1. cobalt metal (space group No. 225), (0 0 1)-oriented surface, 7.0 Å film: PET-OMat-S (machine-learned potential) surface energy 2.61 J/m2 [measured: Co (Fm-3m): mean surface energy 1.95 J/m² (solid at melting point)]
2. α-elemental chromium, (0 0 1)-oriented surface, 9.9 Å film: r²SCAN (remark: doubtful: it includes the strain energy of another functional's geometry) surface energy 3.98 J/m2 [measured: Cr (Im-3m): mean surface energy 2.3 J/m² (solid-vapor, at the melting point)]
3. rock-salt RbBr (space group Fm-3m), (110) surface, 12.1 Å film: PBEsol surface energy 0.21 J/m2
4. Ni$_{3}$Sn$_{2}$Sb$_{2}$ (space group No. 12), (0 0 1)-oriented surface, 10.1 Å film: PBEsol (remark: doubtful: it includes the strain energy of another functional's geometry) surface energy 0.86 J/m2
5. AlB$_{2}$N$_{3}$ (space group No. 119), (1 0 0)-oriented surface, 5.4 Å film: PET-OMAD-S+D3(BJ) (machine-learned potential) surface energy 1.40 J/m2
6. Zr$_{2}$Ga (space group No. 140), (1 0 1)-oriented surface, 6.3 Å film: MACE-MPA-0 (machine-learned potential) surface energy 1.61 J/m2
7. breithauptite (nickel monoantimonide), (10$\bar{1}$0)-oriented surface, 3.4 Å film: PET-OMat-S (machine-learned potential) surface energy 0.82 J/m2
8. WC-type niobium(III) nitride, (11$\bar{2}$0)-oriented surface, 5.9 Å film: PET-MAD-S 1.6 (machine-learned potential) surface energy 3.24 J/m2
9. Nb$_{2}$S$_{5}$ (space group No. 59), (0 1 0)-oriented surface, 15.1 Å film: PET-OMAD-S (machine-learned potential) surface energy 0.55 J/m2
10. YTh$_{3}$ (space group No. 221), (1 1 1)-oriented surface, 8.6 Å film: MACE-MPA-0 (machine-learned potential) surface energy 0.90 J/m2
11. monoclinic cobalt monogermanide, (1 0 0)-oriented surface, 11.4 Å film: PBEsol surface energy 2.05 J/m2
12. TiNbMo$_{2}$ (space group No. 44), (0 1 0)-oriented surface, 4.5 Å film: PBE surface energy 2.36 J/m2
13. ordered In$_{0.4}$Al$_{0.6}$P (space group No. 44), (1 0 0)-oriented surface, 4.0 Å film: PBE (remark: doubtful: it includes the strain energy of another functional's geometry) surface energy 0.64 J/m2
14. MnP-type tungsten monophosphide, (0 0 1)-oriented surface, 12.5 Å film: r²SCAN surface energy 2.30 J/m2
15. silicon(IV) oxide (space group No. 9), (0 1 0)-oriented surface, 8.8 Å film: MACE-MPA-0 (machine-learned potential) surface energy 1.67 J/m2 [measured: SiO2 (amorphous): mean surface energy 0.27 J/m² (surface enthalpy)]
16. WPb$_{2}$ (space group No. 180), (0001)-oriented surface, 12.7 Å film: PBE surface energy 0.38 J/m2
17. Mn$_{3}$Ge (space group No. 194), (0001)-oriented surface, 6.3 Å film: PBE surface energy 1.83 J/m2
18. ordered Hf$_{0.5}$Zr$_{0.5}$N (space group No. 123), (1 1 0)-oriented surface, 11.4 Å film: PBE surface energy 1.40 J/m2
19. GaAlN2 (space group Cm), (010) surface, 4.7 Å film: PBE+D3 (remark: doubtful: it includes the strain energy of another functional's geometry) surface energy 2.36 J/m2
20. zinc blende TlBi, (1 1 0)-oriented surface, 14.5 Å film: PET-OMat-S (machine-learned potential) (remark: doubtful: the cells may differ in a second way, such as a distortion that only some of them made, so their differences needn't come from the stated change) surface energy 0.18 J/m2
21. ordered Ga$_{0.25}$Al$_{0.75}$N (space group No. 31), (1 0 0)-oriented surface, 6.3 Å film: PBE (remark: doubtful: it includes the strain energy of another functional's geometry) surface energy 2.11 J/m2
22. Pb$_{2}$CGe (space group No. 160), (11$\bar{2}$0)-oriented surface, 8.2 Å film: PBE (remark: doubtful: the cells may differ in a second way, such as a distortion that only some of them made, so their differences needn't come from the stated change) surface energy 0.05 J/m2
23. HfWO4 (space group P21), (100) surface, 9.9 Å film: PBE surface energy 1.06 J/m2
24. delta-Al$_{3}$Ni$_{2}$ (space group No. 164), (0001)-oriented surface, 9.7 Å film: PET-OMat-S (machine-learned potential) surface energy 1.66 J/m2